DFT results

crystal & case & theory & remark & result \\
\hline
O interstitial near the a-Al2O3/β-Ga2O3(-201) interface & 0.7 Å into the β-Ga2O3 from interface 1, bonded to 3 Ga at charge +1, bonded to 3 Ga at charge -2 & HISS & one site in one model; a metastable level in HSE06; not converged with the cell's size; its depth differs with its charge; the same calculation in HSE06 missed its lab check & (-1/-2) defect level above EV of β-Ga2O3 3.45 eV \\
an O vacancy near the interface of amorphous SiO2 on β-Ga2O3(-201) & 1.0 Å into the β-Ga2O3 from interface 1, at a site bonded to 3 Ga + 1 Si & TASK & one site in one model; a metastable level in HSE06; the same calculation in HSE06 missed its lab check & (+1/0) defect level above EV of β-Ga2O3 2.67 eV \\